First-principles data

| Compound | Symmetry | System | Theory | Remark | Result |
|---|---|---|---|---|---|
| trigonal Zr6CoAs2 | P31m, No. 157 | neutral missing Zr atom (13-fold site), 27-atom cell | r²SCAN | - | mean density of states in a window of roughly ±0.4 eV centred on EF 0.855 states/eV per atom |
| tetragonal Pt8Cu | I4/mmm, No. 139 | - | SOGGA | - | mean density of states in a window of roughly ±0.4 eV centred on EF 1.353 states/eV per atom |
| orthorhombic Sc3Te4 | Pbam, No. 55 | I on the Te site (4-fold site), 1 in 16 | r²SCAN+SOC | - | mean density of states in a window of roughly ±0.4 eV centred on EF 0.447 states/eV per atom |
| trigonal Zr10Ga6N | P-31m, No. 162 | neutral N antisite on the Ga site, 34-atom cell | HSE12s | - | mean density of states in a window of roughly ±0.4 eV centred on EF 0.603 states/eV per atom |
| VO2 | Cmcm | - | r²SCAN | - | mean density of states in a window of roughly ±0.4 eV centred on EF 0.409 states/eV per atom; spin polarization ratio near the Fermi energy 99.94 %; max. atomic spin moment ms 1.754 Bohr magnetons |
| tetragonal TiPtAuCu | I-4m2, No. 119 | - | vdW-DF | - | mean density of states in a window of roughly ±0.4 eV centred on EF 0.817 states/eV per atom |
| tetragonal TiNi2Si2 | I4/mmm, No. 139 | Al on the Si site, 10% Al | SCAN+rVV10 | - | mean density of states in a window of roughly ±0.4 eV centred on EF 0.672 states/eV per atom |
| trigonal ZrRh3Zn2 | P-3m1, No. 164 | Hf on the Zr site, 1 in 6 | GGA-PBEsol | - | mean density of states in a window of roughly ±0.4 eV centred on EF 0.371 states/eV per atom |
| trigonal Hf2NbVN4 | P3m1, No. 156 | C on the N site (next to 3 Nb and 3 V), 1 in 16 | GGA-PBEsol | - | mean density of states in a window of roughly ±0.4 eV centred on EF 0.379 states/eV per atom |
| antifluorite Mg2Pb | - | Cu on the Mg site, 1 in 16 | HSE | - | mean density of states in a window of roughly ±0.4 eV centred on EF 0.125 states/eV per atom |
| tetragonal Ta2NbO6 | P4_2/mnm, No. 136 | Fe on the Nb site, 1 in 4 | MS-B86bl | doubtful: the cells may be in different spin or electronic states, so their differences needn't come from the stated change | mean density of states in a window of roughly ±0.4 eV centred on EF 0.235 states/eV per atom |
| orthorhombic Pt2CuAl | Pmmm, No. 47 | - | HSEsol | - | mean density of states in a window of roughly ±0.4 eV centred on EF 0.173 states/eV per atom; Hill shear modulus 84.88 GPa; isotropic Young's modulus in the Voigt–Reuss–Hill (VRH) scheme 226.2 GPa; polycrystalline Poisson's ratio ν (Hill average) 0.333; longitudinal sound velocity vl (polycrystalline) 4.774 km s⁻¹; transverse elastic wave velocity in the polycrystal 2.391 km s⁻¹ |
| orthorhombic Ti12In3Sn | Pmmm, No. 47 | Cd on the In site (site 1 of 2), 1 in 6 | HSE | - | mean density of states in a window of roughly ±0.4 eV centred on EF 0.992 states/eV per atom |
| monoclinic GeSi7C7Sn | Cm, No. 8 | neutral missing C atom (site 5 of 7), 48-atom cell | GGA-PBEsol | - | mean density of states in a window of roughly ±0.4 eV centred on EF 0.042 states/eV per atom |
| orthorhombic RuWO5 | Amm2, No. 38 | - | GGA-PBEsol | - | mean density of states in a window of roughly ±0.4 eV centred on EF 0.257 states/eV per atom |
| Ti3Ir4In | P4/mmm | neutral Ti vacancy (site 3 of 3), 32-atom cell | GGA-PBEsol | - | mean density of states in a window of roughly ±0.4 eV centred on EF 0.550 states/eV per atom |